Calculated properties

Formula, Space group, System, Functional, Distance from iridium to the furthest atom in its first coordination sphere [Å], (V − V_0)/V_0 [%]
V5Ir, Cmmm, at 8 GPa, r²SCAN, 2.582, -3.151